{"compound": "monoclinic SnHgCu₂S₃Te", "space_group": "Cm, no. 8", "system": "P-for-S substitution (site 2 of 2), substituted fraction x = 1/12", "method": "SevenNet-0 (machine-learned potential)", "ΔE_sub [eV]": 0.68}
{"compound": "tetragonal Sn₂Co", "space_group": "I4/mcm, no. 140", "system": "As-for-Co substitution, substituted fraction x = 1/8", "method": "r2SCAN", "ΔE_sub [eV]": 1.75}
{"compound": "stannite Cu2ZnGeSe4", "space_group": "I-42m", "system": "Pt substituting for Cu, 1 in 8", "method": "HSE06", "remark": "doubtful: it includes the strain energy of another functional's geometry", "ΔE_sub [eV]": 1.75}
{"compound": "NbRh", "space_group": "P4/mmm", "system": "Re substituting for Nb, 1 in 16", "method": "PBEsol", "remark": "doubtful", "ΔE_sub [eV]": 0.08}
{"compound": "β-MoMgO₄", "system": "Sb-for-Mo substitution (site 2 of 2), substituted fraction x = 1/4", "method": "LDA", "remark": "doubtful: it includes the strain energy of another functional's geometry", "ΔE_sub [eV]": 6.02}
{"compound": "trigonal Al₂Cu₈NiRu", "space_group": "P3m1, no. 156", "system": "Pt-for-Ni substitution, substituted fraction x = 1/4", "method": "MACE-MPA-0 (machine-learned potential)", "ΔE_sub [eV]": -0.41}
{"compound": "monoclinic Cd₂SeTe", "space_group": "Cm, no. 8", "system": "Zn-for-Cd substitution (site 3 of 4), substituted fraction x = 1/16", "method": "r2SCAN", "ΔE_sub [eV]": 0.06}
{"compound": "rhombohedral TiZrHf₂N₄", "space_group": "R3̄m, no. 166", "system": "W-for-Hf substitution, substituted fraction x = 1/8", "method": "PET-OMat-S (machine-learned potential)", "ΔE_sub [eV]": 3.62}
{"compound": "tetragonal In₂Rh", "space_group": "P4/mmm, no. 123", "system": "Pd-for-Rh substitution, substituted fraction x = 1/8", "method": "WC", "remark": "doubtful: it includes the strain energy of another functional's geometry", "ΔE_sub [eV]": 0.06}
{"compound": "triclinic MoZr₂HfC₄", "space_group": "P1̄, no. 2", "system": "Ge-for-C substitution (next to 2 Hf, 1 Mo and 3 Zr), substituted fraction x = 1/16", "method": "HSE06", "ΔE_sub [eV]": 3.25}
{"compound": "orthorhombic MoTiSi", "space_group": "Pnma, no. 62", "system": "Pt-for-Mo substitution, substituted fraction x = 1/8", "method": "PBEsol", "ΔE_sub [eV]": -0.22}
{"compound": "CsCl-type RuTi", "system": "Cd-for-Ti substitution, substituted fraction x = 1/16", "method": "rev-vdW-DF2", "remark": "doubtful: it includes the strain energy of another functional's geometry", "ΔE_sub [eV]": 2.25}
{"compound": "Ag5Sn", "space_group": "R32", "system": "Mg substituting for Ag (next to 10 Ag and 2 Sn), 1 in 20", "method": "PBEsol", "remark": "doubtful", "ΔE_sub [eV]": -0.62}
{"compound": "Y2Au3Al4Sn", "space_group": "C222", "system": "Zn substituting for Al (site 1 of 3), 1 in 12", "method": "HSE06", "remark": "doubtful: it includes the strain energy of another functional's geometry", "ΔE_sub [eV]": 0.69}
{"compound": "LaAuGa2", "space_group": "R-3m", "system": "In substituting for Ga, 1 in 16", "method": "PBEsol", "ΔE_sub [eV]": 0.45}
{"compound": "tetragonal Al₃Fe₄B₂", "space_group": "P4/mmm, no. 123", "system": "Si-for-Al substitution (next to 2 Al, 4 B and 8 Fe), substituted fraction x = 1/12", "method": "r2SCAN", "ΔE_sub [eV]": 0.17}
{"compound": "orthorhombic GaIn₆PAs₆", "space_group": "Imm2, no. 44", "system": "Mg-for-In substitution (site 4 of 6), substituted fraction x = 1/12", "method": "r2SCAN", "ΔE_sub [eV]": 0.22}
{"compound": "cubic SnAg₃", "space_group": "Pm3̄m, no. 221", "system": "Au-for-Ag substitution, substituted fraction x = 1/24", "method": "vdW-DF-C09", "remark": "doubtful: it includes the strain energy of another functional's geometry", "ΔE_sub [eV]": -0.14}
{"compound": "trigonal SnIr", "space_group": "P3̄m1, no. 164", "system": "Ru-for-Ir substitution, substituted fraction x = 1/18", "method": "SevenNet-l3i5 (machine-learned potential)", "ΔE_sub [eV]": 0.45}
{"compound": "L10 AlTi", "system": "In-for-Ti substitution, substituted fraction x = 1/16", "method": "r2SCAN", "ΔE_sub [eV]": 1.06}
{"compound": "hexagonal FeZr₅Sb₃", "space_group": "P6₃/mcm, no. 193", "system": "Pb-for-Sb substitution, substituted fraction x = 1/12", "method": "PBEsol", "ΔE_sub [eV]": 1.03}
{"compound": "In4Al3P6Sb", "space_group": "P1", "system": "Ge substituting for P (site 1 of 6), 1 in 12", "method": "PET-OMAD-S (machine-learned potential)", "ΔE_sub [eV]": 1.51}
{"compound": "tetragonal ZnAu₄PdMg₂", "space_group": "P4/mmm, no. 123", "system": "Ga-for-Au substitution, substituted fraction x = 1/16", "method": "PET-OMAD-S (machine-learned potential)", "ΔE_sub [eV]": 0.09}
{"compound": "cubic Zn₂AgSc", "space_group": "Fm3̄m, no. 225", "system": "La-for-Sc substitution, substituted fraction x = 1/8", "method": "r2SCAN+SOC", "ΔE_sub [eV]": 0.69}
{"compound": "orthorhombic AlIn₂Sb₃", "space_group": "Cmc2₁, no. 36", "system": "Mg-for-Al substitution, substituted fraction x = 1/4", "method": "HSE06", "remark": "doubtful: it includes the strain energy of another functional's geometry", "ΔE_sub [eV]": -0.79}
{"compound": "tetragonal Bi₃La₇N₂", "space_group": "I4/mmm, no. 139", "system": "P-for-Bi substitution (9-fold site), substituted fraction x = 1/6", "method": "r2SCAN", "ΔE_sub [eV]": 0.01}
{"compound": "monoclinic BiYO₃", "space_group": "C2/c, no. 15", "system": "Zn-for-Bi substitution, substituted fraction x = 1/8", "method": "optPBE-vdW", "remark": "doubtful: it includes the strain energy of another functional's geometry", "ΔE_sub [eV]": 1.55}
{"compound": "triclinic Ga₂MgSe₂Te₂", "space_group": "P1, no. 1", "system": "Al-for-Mg substitution, substituted fraction x = 1/5", "method": "HSE06", "remark": "doubtful: it includes the strain energy of another functional's geometry", "ΔE_sub [eV]": 2.21}
{"compound": "monoclinic InCdCsP₂", "space_group": "C2/m, no. 12", "system": "S-for-P substitution (3-fold site), substituted fraction x = 1/12", "method": "PBEsol+D3(BJ)", "remark": "doubtful: it includes the strain energy of another functional's geometry", "ΔE_sub [eV]": -1.04}
{"compound": "monoclinic SnGe₃SeTe₃", "space_group": "Pm, no. 6", "system": "Cu-for-Sn substitution, substituted fraction x = 1/4", "method": "HSE06", "remark": "doubtful: it includes the strain energy of another functional's geometry", "ΔE_sub [eV]": 0.34}
{"compound": "orthorhombic AlInCu₂O₄", "space_group": "Pmma, no. 51", "system": "Ag-for-Cu substitution (site 1 of 2), substituted fraction x = 1/8", "method": "r2SCAN+SOC", "remark": "doubtful: it includes the strain energy of another functional's geometry", "ΔE_sub [eV]": 0.54}
{"compound": "orthorhombic Rb₄Au₂SbBi", "space_group": "Amm2, no. 38", "system": "Cd-for-Au substitution, substituted fraction x = 1/8", "method": "r2SCAN", "remark": "doubtful", "ΔE_sub [eV]": 1.04}